Calculated properties

Within PBEsol on r2SCAN+rVV10 geometries, a polar o-phase (Pca21) Hf0.5Zr0.5O2 (111) layer between two grounded Pt (111) contacts (6 cation planes thick, ordered alloy, fcc Pt strained to fit the film, abrupt single-domain model, polarization counted from cubic fluorite, with 1 O added for each outermost cation at its top interface, polarized toward the top interface) (remark: not checked against measurements; an electrode reconstructed; an electrode reconstructed in the reference capacitor) is found to have a change in the top electron barrier on going from the stoichiometric to the off-stoichiometric interface of 0.83 eV.
Within LDA on r2SCAN+rVV10 geometries, an MFM capacitor at V = 0 (film: Pca21 Hf0.5Zr0.5O2 (001), both electrodes: TiN (111) with Ti termination) (8 cation planes thick, ordered alloy, rock-salt TiN strained to fit the film, abrupt single-domain model, polarization counted from cubic fluorite, with Ti in place of all the outermost cations at its top interface, polarized away from the top interface) (remark: not checked against measurements; the film became distorted at an interface; the reference film became distorted at an interface) is found to have a change in the top electron barrier on going from the stoichiometric to the off-stoichiometric interface of 0.36 eV.
a shorted capacitor of polar (Pca21) Hf0.5Zr0.5O2 (001) between O-ended IrO2(100) electrodes (8 cation planes thick, ordered alloy, rutile IrO2 strained to fit the film, abrupt single-domain model, polarization counted from cubic fluorite, with 1/2 N added for each outermost cation at its top interface, polarized away from the top interface) was studied in LDA on r2SCAN+rVV10 geometries (remark: not checked against measurements; an electrode reconstructed; the reference film became distorted at an interface), where its change in the top electron barrier on going from the stoichiometric to the off-stoichiometric interface equals -0.57 eV.
Within TASK on r2SCAN+rVV10 geometries, a Pca2_1 Hf0.5Zr0.5O2(001) ferroelectric capacitor with Si-terminated CoSi2(001) electrodes under short-circuit boundary conditions (8 cation planes thick, ordered alloy, fluorite-type CoSi2 strained to fit the film, abrupt single-domain model, polarization counted from cubic fluorite, with 1/2 H added for each outermost cation at its top interface, polarized away from the top interface) (remark: not checked against measurements; the electrode is strained by up to 5.1%) is found to have a change in the top electron barrier on going from the stoichiometric to the off-stoichiometric interface of -0.12 eV.
the Pt(111)/wz-AlN(0001)/Pt(111) heterostructure under short-circuit conditions (8 cation planes thick, fcc Pt strained to fit the film, abrupt single-domain model, with 1/3 H added for each outermost cation at its top interface, polarized away from the top interface) was studied in r2SCAN+rVV10 (remark: not checked against measurements; an electrode reconstructed; an electrode reconstructed in the reference capacitor), where its change in the top electron barrier on going from the stoichiometric to the off-stoichiometric interface equals -0.13 eV.
a shorted capacitor of wurtzite Al0.67Sc0.33N (0001) between Ti-ended TiN(111) electrodes (8 cation planes thick, ordered alloy with zigzag chains of the rarer cation, rock-salt TiN strained to fit the film, single domain, with 1/3 O added for each outermost cation at its top interface, polarized away from the top interface) was studied in LDA on r2SCAN+rVV10 geometries (remark: not checked against measurements; the electrode is strained by up to 5.6%; an interface reacted; sensitive to spin; carriers spilled into the film in r2SCAN+rVV10, so barriers and fields reflect a pinned band edge, not the interface), where its change in the top electron barrier on going from the stoichiometric to the off-stoichiometric interface equals -0.86 eV.